We ran transition-state theory on PBEsol on a lone Sn adatom at a square-microfaceted A step on Rh(111) (remark: the same calculation in r2SCAN+rVV10 missed its lab check on barriers) and found that its intralayer hop rate per path on the terrace, 25 °C is 1e+10 s⁻¹ and its intralayer hop rate per path on the terrace, 100 °C is 2.8e+10 s⁻¹. When Sb/Cu(111) (single adatom, B step, triangular microfacet) is calculated with transition-state theory on RPBE with r2SCAN+rVV10's prefactor (remark: the same calculation in r2SCAN+rVV10 missed its lab check on barriers; only a scale, as the barrier is under 3 kT), the intralayer hop rate per path on the terrace, 25 °C is 5e+11 s⁻¹, the intralayer hop rate per path on the terrace, 100 °C is 6.3e+11 s⁻¹, the intralayer hop rate per path on the terrace, 250 °C is 8.3e+11 s⁻¹ and the intralayer hop rate per path on the terrace, 400 °C is 9.6e+11 s⁻¹. When Mg/Hf(0001) (single adatom, B step, triangular microfacet) is calculated with transition-state theory on PBEsol (remark: the same calculation in r2SCAN+rVV10 missed its lab check on barriers; only a scale, as the barrier is under 3 kT), the intralayer hop rate per path on the terrace, 250 °C is 2.3e+11 s⁻¹ and the intralayer hop rate per path on the terrace, 400 °C is 4.2e+11 s⁻¹. We ran transition-state theory on PBEsol with r2SCAN+rVV10's prefactor on a single Ir adatom at an Ti-substituted B-type step of Ir(111), with every second edge atom replaced by Ti (remark: the same calculation in r2SCAN+rVV10 missed its lab check on barriers; the adatom is metastable, as it's lower once it enters or rearranges the surface; the added element's arrangement is assumed) and found that its intralayer hop rate per path on the terrace, 25 °C is 250000 s⁻¹ and its intralayer hop rate per path on the terrace, 100 °C is 6.5e+06 s⁻¹. We ran transition-state theory on RPBE with PBEsol's prefactor on a single Sb adatom at a B step (with a triangular microfacet) of Ru(0001) (remark: the same calculation in r2SCAN+rVV10 missed its lab check on barriers) and found that its intralayer hop rate per path on the terrace, 25 °C is 4.4e+08 s⁻¹, its intralayer hop rate per path on the terrace, 100 °C is 2.4e+09 s⁻¹, its intralayer hop rate per path on the terrace, 250 °C is 1.6e+10 s⁻¹ and its intralayer hop rate per path on the terrace, 400 °C is 4.6e+10 s⁻¹. When a lone Mn adatom at a square-microfaceted A step on Pd(111) is calculated with transition-state theory on PBEsol (remark: the same calculation in r2SCAN+rVV10 missed its lab check on barriers), the intralayer hop rate per path on the terrace, 25 °C is 4.6e+10 s⁻¹ and the intralayer hop rate per path on the terrace, 100 °C is 1e+11 s⁻¹. We ran transition-state theory on RPBE with r2SCAN+rVV10's prefactor on Ag/Zn(0001) (single adatom, B step, triangular microfacet) (remark: the same calculation in r2SCAN+rVV10 missed its lab check on barriers; only a scale, as the barrier is under 3 kT) and found that its intralayer hop rate per path on the terrace, 25 °C is 6.2e+11 s⁻¹, its intralayer hop rate per path on the terrace, 100 °C is 7.2e+11 s⁻¹, its intralayer hop rate per path on the terrace, 250 °C is 8.4e+11 s⁻¹ and its intralayer hop rate per path on the terrace, 400 °C is 9.2e+11 s⁻¹. We ran transition-state theory on RPBE with r2SCAN+rVV10's prefactor on a single Nb adatom at an A step (with a square microfacet) of Al(111) (remark: the same calculation in r2SCAN+rVV10 missed its lab check on barriers; the adatom is metastable, as it's lower once it enters or rearranges the surface; functionals disagree on its spin) and found that its intralayer hop rate per path on the terrace, 25 °C is 2e+10 s⁻¹ and its intralayer hop rate per path on the terrace, 100 °C is 5.3e+10 s⁻¹. We ran transition-state theory on PBEsol with r2SCAN+rVV10's prefactor on a lone Cu adatom at a square-microfaceted A step on Os(0001) (remark: the same calculation in r2SCAN+rVV10 missed its lab check on barriers) and found that its intralayer hop rate per path on the terrace, 25 °C is 3.9e+09 s⁻¹, its intralayer hop rate per path on the terrace, 100 °C is 1.4e+10 s⁻¹ and its intralayer hop rate per path on the terrace, 250 °C is 6.1e+10 s⁻¹. When a lone Zr adatom at a square-microfaceted A step on Co(0001) is calculated with transition-state theory on RPBE (remark: the same calculation in r2SCAN+rVV10 missed its lab check on barriers), the intralayer hop rate per path on the terrace, 25 °C is 3.4e+09 s⁻¹, the intralayer hop rate per path on the terrace, 100 °C is 1.2e+10 s⁻¹ and the intralayer hop rate per path on the terrace, 250 °C is 5.2e+10 s⁻¹. We ran transition-state theory on RPBE with PBEsol's prefactor on a lone Cu adatom at a square-microfaceted A step on Zr(0001) (remark: the same calculation in r2SCAN+rVV10 missed its lab check on barriers; the program warned about an electronic state; the slab's magnetism may be an artefact; only a scale, as the barrier is under 3 kT) and found that its intralayer hop rate per path on the terrace, 250 °C is 2.1e+11 s⁻¹ and its intralayer hop rate per path on the terrace, 400 °C is 3.5e+11 s⁻¹. When In/Pt(111) (single adatom, B step, triangular microfacet) is calculated with transition-state theory on PBEsol (remark: the same calculation in r2SCAN+rVV10 missed its lab check on barriers), the intralayer hop rate per path on the terrace, 25 °C is 1.4e+10 s⁻¹ and the intralayer hop rate per path on the terrace, 100 °C is 3.6e+10 s⁻¹. When a lone Rh adatom at a square-microfaceted A step on Ni(111) is calculated with transition-state theory on r2SCAN+rVV10 with RPBE's prefactor (remark: this method missed its lab check on barriers; only a scale, as the barrier is under 3 kT), the intralayer hop rate per path on the terrace, 25 °C is 1.1e+12 s⁻¹, the intralayer hop rate per path on the terrace, 100 °C is 1.2e+12 s⁻¹, the intralayer hop rate per path on the terrace, 250 °C is 1.4e+12 s⁻¹ and the intralayer hop rate per path on the terrace, 400 °C is 1.5e+12 s⁻¹. We ran transition-state theory on PBEsol with r2SCAN+rVV10's prefactor on a lone Nb adatom at a step of Mo(110) whose edge runs along a close-packed row (remark: the same calculation in r2SCAN+rVV10 missed its lab check on barriers) and found that its intralayer hop rate per path on the terrace, 25 °C is 9700 s⁻¹, its intralayer hop rate per path on the terrace, 100 °C is 440000 s⁻¹, its intralayer hop rate per path on the terrace, 250 °C is 3.5e+07 s⁻¹ and its intralayer hop rate per path on the terrace, 400 °C is 3.9e+08 s⁻¹. When a lone Au adatom at a step of Nb(110) whose edge runs along a close-packed row is calculated with transition-state theory on RPBE with PBEsol's prefactor (remark: the same calculation in r2SCAN+rVV10 missed its lab check on barriers; the slab's magnetism may be an artefact), the intralayer hop rate per path on the terrace, 25 °C is 4e+06 s⁻¹, the intralayer hop rate per path on the terrace, 100 °C is 4.7e+07 s⁻¹, the intralayer hop rate per path on the terrace, 250 °C is 7.8e+08 s⁻¹ and the intralayer hop rate per path on the terrace, 400 °C is 3.7e+09 s⁻¹.